Computed values

According to PBEsol, the point defect Ag_Mg (site 1 of 3) in Mg3PAs [Pm, monoclinic] (site fraction 1/18) has an energy of substitution of 1.52 eV. According to r²SCAN+rVV10, the (001) surface of IrPd2NiGe2 [P-4m2] (12.7 Å film) has an E_vac − EF of 4.78 eV.